1. Sr3Ca2Ag (P-1): r2SCAN nearest neighbours (Ag–Ag) 3.00 Å, nearest neighbours (Ca–Ag) 3.35 Å, nearest neighbours (Sr–Ag) 3.36 Å, nearest neighbours (Sr–Ca) 3.81 Å